First-principles data

According to optB88-vdW//rev-vdW-DF2, the reaction Al(CH3)F* → Al(CH3)* + F* on Al-terminated γ-TiAl(110) (remark: this method puts whole depositions too far uphill) has a ΔE of reaction with adsorbates at infinite separation of 0.31 eV. According to DFT (PBEsol), ZrO₂ in the tetragonal P42/nmc phase with 6.25% titanium substitution on the cation sublattice (in-plane lattice fixed to the polar phase's (111) plane at -1% biaxial strain, most stable orientation of this phase, one Zr₃₀Ti₂O₆₄ special quasirandom structure) (remark: the same calculation in r2SCAN+rVV10 missed its lab check) has an εr^S (static, mean) of 61.3, a static εzz at fixed strain, z along the film normal and the fourfold axis at about 55° to z of 81.6, a minimum principal static dielectric constant (clamped, constant strain) of 20.3, a second-largest principal static permittivity at constant strain of 53.2 and a greatest principal value of the static relative permittivity tensor at zero strain change of 110.4. At the B2GP-PLYP-D3(BJ)//ωB97X-D3(BJ) level, the reaction AgS(g) → Ag(g) + S(g) (remark: not checked against measurements) shows a BDE at 0 K of 2.22 eV. At the CCSD(T)//ωB97X-D3(BJ) level, dissociative attachment of a free electron to an isolated InI molecule to form In⁻ and I (remark: not checked against measurements; an atom's spin-orbit lowering may be too small) shows a thermochemical onset at 0 K of 2.84 eV. According to DFT (r2SCAN), a Zn atom (neighbours O at 2.04, 2.05, 2.07, 2.19 and 2.20 Å; nearest metal Ga at 2.84 Å; 4.2 Å from the defect) at an O vacancy (charge +1; the missing O was bonded to 2 Ga and 2 Zn; nearest metals Zn at 1.7 Å, Ga at 1.8 Å, Ga at 2.2 Å, Zn at 2.9 Å and Ga at 3.6 Å) in non-crystalline Ga-Zn oxide of metal composition Ga:Zn = 1:2 (remark: not checked against measurements; a learned potential made the glass; the isotropic part lacks core polarization; this form is never the stable one in HSE06) has an isotropic value of the ⁶⁷Zn hyperfine A tensor of 14.2 MHz, a principal ⁶⁷Zn HFCC (smallest in magnitude) of 14.0 MHz, a principal ⁶⁷Zn HFCC (middle in magnitude) of 14.1 MHz and a largest-magnitude principal value of the ⁶⁷Zn hyperfine tensor of 14.4 MHz. According to r2SCAN+rVV10, the reaction Si-O + H2 → Si-H + H-O of one molecule with one Si-O bond in fluorosilicate glass (SiOF) with 7% F (modelled as Si36F8O68) (at one 1.62 Å bond picked for a low transition state, with the attacked Si bonded to 1 F and 3 O, and the leaving O to 2 Si at an angle of 122° to the bond, at the transition state) (remark: the glass is a bond-switching model) has a magnitude of the imaginary frequency with all other glass atoms fixed of 1168 cm^-1, a d(Si–O) between the attacked and leaving atoms of 1.79 angstrom, a distance between the attacked Si and the attacking H of the molecule of 1.66 angstrom, an interatomic distance between the reacting molecule's attacking H and the migrating H of 1.12 angstrom and a distance between the leaving O and the transferred H of 1.14 angstrom. According to r2SCAN+rVV10//rev-vdW-DF2, AlHCl(a) → AlCl(a) + H(a) on the Rh(111) facet (remark: this method puts whole depositions too far uphill; a bond is so stretched that an adsorbate may be little more than its pieces; the slab's lower magnetic state isn't used) has a ΔE of reaction with adsorbates at infinite separation of -0.05 eV. At the optB88-vdW//rev-vdW-DF2 level, Ta((CH3)3CN)(N(CH3)2)3 adsorbed on N-terminated ε-TaN(10-11) (remark: the same calculation in rev-vdW-DF2 missed its lab check on binding energies; some starts fell apart, so it may be short-lived) shows a G_ads (harmonic), 10 Pa, 200 °C of -2.40 eV, a G_ads (harmonic), 10 Pa, 300 °C of -2.02 eV and a G_ads (harmonic), 10 Pa, 400 °C of -1.64 eV. At the r2SCAN+rVV10 level, HCl on clean RuO₂(110) (coverage 0.85 per nm², reacted: split into Cl (on Ru) and H (on O), 1 Cl-H bond opened) (remark: the slab's magnetism is unchecked; the slab's magnetism is probably much exaggerated) shows a change in nonlocal dispersion energy on adsorption of -0.20 eV. According to TASK on r2SCAN geometries, the extrinsic stacking fault on (0001) in Si [P63/mmc] (repeated every 54 Å) (remark: not checked against measurements) has a computed band gap of the perfect crystal of 0.874 eV. At the HSE06 on r2SCAN geometries level, an In atom (neighbours O at 2.15, 2.20, 2.23, 2.31, 2.31 and 2.42 Å; nearest metal Zn at 2.99 Å; 2.22 Å from the defect) at an O vacancy (charge +1; the missing O was bonded to 1 In and 3 Zn; nearest metals Zn at 1.9 Å, Zn at 2.0 Å, Zn at 2.1 Å, In at 2.2 Å and Zn at 3.1 Å) in non-crystalline In-Zn oxide of metal composition In:Zn = 1:3 (remark: not checked against measurements; a learned potential made the glass; it may ionize in a larger cell; this method's Ga and In couplings were 30 to 70% too small in two measured radicals; the isotropic part lacks core polarization; this form is never the stable one in HSE06) shows a ¹¹⁵In hyperfine tensor average (Axx + Ayy + Azz)/3 of 363 MHz, a ¹¹⁵In hyperfine coupling tensor principal component (smallest in magnitude) of 345 MHz, a ¹¹⁵In hyperfine coupling tensor principal component (intermediate in magnitude) of 345 MHz and a largest-magnitude eigenvalue of the In-115 hyperfine matrix of 400 MHz. According to ωB97M-V without VV10//ωB97X-D3(BJ), gaseous Si(OH)(OtBu) (name: (tert-butoxo)(hydroxo)silicon) (remark: not checked against measurements) has an isotropic static electronic polarizability of 13.1 Å³. According to DD-r2SCAN, C at an interstitial site (Cᵢ) in AlN (total magnetization (μB): 0 for q = +4, 1 for q = +3) (remark: one charge is never the lowest (negative U); the same atoms are lower as another defect; an unsure charge correction) has an offset ΔQ of the potential energy curve minima for charge states +4 and +3 of 1.55 amu^½ Å and a peak atomic displacement for the +4/+3 charge-state pair of 0.21 angstrom. At the ωB97X-D3(BJ) level, gaseous SnH3(OSiMe3) (name: trihydrido(trimethylsiloxo)tin) shows a Hirshfeld charge q(Sn) of 0.51 e, a Hirshfeld charge per terminal H on the central Sn atom of -0.09 e and a Hirshfeld charge on the trimethylsiloxo ligand of -0.26 e. At the DFT (r2SCAN) level, a Zn atom (bonded to 3 O; to 4 O without the defect; 3.93 Å from the defect) at interstitial H (charge -1; as a hydroxyl; nearest metals Zn at 2.4 Å, In at 2.4 Å, In at 2.8 Å, Zn at 3.0 Å and In at 3.0 Å) in non-crystalline In-Zn oxide of metal composition In:Zn = 1:2 (remark: not checked against measurements; a learned potential made the glass; it may ionize in a larger cell; metals trap two of the electrons, and in HSE06 such forms are almost never as stable as charge +1; without the cell's charged background, about 0.2 eV higher per unit of positive charge; with the core hole its sign may differ) shows a ΔEB(Zn 1s, initial state) with respect to the pristine-film Zn average of 0.35 eV and an initial-state Zn 1s core-level binding energy shift relative to the same atom in the defect-free structure of 0.86 eV. At the DFT (r2SCAN) level, Cl on O's site next to F on O's site in monoclinic ZrO2 [P21/c] (charge +2, on the O site with 3 Zr at 2.05 to 2.16 Å, atom: Zr with 5 O at 2.01 to 2.27 Å, 1 F at 2.43 Å and 1 Cl at 2.44 Å, 2.4 Å from the defect) shows a net Bader charge on Zr in the ground state of 2.60 e and a Bader charge difference Δq of Zr (defective minus pristine crystal) of -0.06 e. At the RPA+rSE@PBEsol//r2SCAN+rVV10 level, H2O adsorbed on hydroxylated wurtzite ZnO(10-10), with 3.0 terminal OH, 3.0 bridging OH and 3.0 H2O per nm² (molecular adsorbate, areal density 0.75 nm⁻²) (remark: not checked against measurements) shows an adsorption energy, defined as E(adsorbate/surface) − E(surface) − E(free adsorbate) of -0.57 eV. According to r2SCAN on HSE06 geometries, the Al-vacancy pair (AlHf–VO) in monoclinic HfO₂ (charge 0, spin 1/2, on the O site with 3 Hf at a mean 2.08 Å, about C1 symmetry, nucleus: Hf with 6 O at 2.03 to 2.25 Å, 3.41 Å from the atom with the most spin) has a spin-up minus spin-down electron count in the atom's Voronoi cell of 0.234 electrons. According to transition-state theory on r2SCAN+rVV10, tetrakis(dimethylamido)hafnium adsorbed on a full inhibitor layer of bis(dimethylamino)dimethylsilane (bound by SiMe2(NMe2)2 + H* → SiC4H12N* + C2H7N; 1.8 per nm²) on amorphous Al2O3 with 7.2 OH per nm² (1.11 nm² cell) (remark: not checked against measurements; one patch of a glass that a learned potential made; the slab has a lower form; with estimated vibrations) has a lg(k_des/s⁻¹), molecular desorption, T = 150 °C of 12.8. At the ωB97M-V/SMD//B3LYP-D4 with 12 explicit outer waters level, the reaction [Cd(H₂O)₇]²⁺ + H₃SiO₄⁻ ⇌ [Cd(H₃SiO₄)(H₂O)₅]⁺ + 2 H₂O in aqueous solution (ligand, in any protonation state: silicate) (remark: this method missed its lab check; the method's mean absolute error on like measurements is 1.8 log units) shows a log10 of the complex formation constant at 25 °C of 3.0 and a standard reaction Gibbs energy at 25 °C of -17.3 kJ/mol. At the rev-vdW-DF2 level, the CCCHCO* fragmentation step giving CHCO* + C2* on an Mo(110) slab shows a C···C distance in the TS, breaking bond of 1.82 angstrom, a magnitude of the imaginary frequency at the transition state in the rigid-slab approximation of 312 cm^-1, a q_Bader(ads) at the TS of -2.44 e and a ΔZPE‡ (forward) of -0.07 eV. According to r2SCAN on r2SCAN+rVV10 geometries, a free-standing (111) film of 5 cation layers cut from polar orthorhombic (Pca21) Hf0.5Zr0.5O2 (polar axis c, Hf and Zr in alternate planes, with 1 × (NH2⁻ added on the positive face and H⁺ added on the negative face) per 45 Å² cell) (remark: not checked against measurements; sensitive to the arrangement of H) has a vacuum level step across the film (positive-polarization side minus negative-polarization side) of 0.21 eV. At the transition-state theory on r2SCAN+rVV10 level, HfCl4 adsorbed on a full inhibitor layer of butanethiol (bound by BuSH + OH* → C4H9S* + H2O; 5.7 per nm²) on wurtzite CoO(0001) with 5.7 bridging OH per nm² (a model of cobalt's native oxide) (1.40 nm² cell, gas at 10 Pa) (remark: not checked against measurements; with estimated vibrations) shows a base-10 logarithm of the equilibrium fractional coverage of the intact adsorbate at 250 °C, without reactions of -10.3. At the DFT (r2SCAN) level, an H atom (neighbours Ga at 1.65 Å (which has 4 O), In at 2.13 Å (5 O), In at 2.44 Å (5 O); nearest O at 2.39 and 2.41 Å) at interstitial H (charge -1; as H on metal; nearest metals Ga at 1.7 Å, In at 2.1 Å, In at 2.4 Å, Zn at 2.8 Å and In at 3.0 Å) in amorphous In-Ga-Zn oxide (In:Ga:Zn = 1:2:1) (remark: such values missed their lab check, which had only other elements; a learned potential made the glass; usually not the lowest form at this charge; includes a lasting rearrangement of the glass) shows a quadrupolar coupling C_Q(²H) of 0.041 MHz and a η (EFG) of 0.84.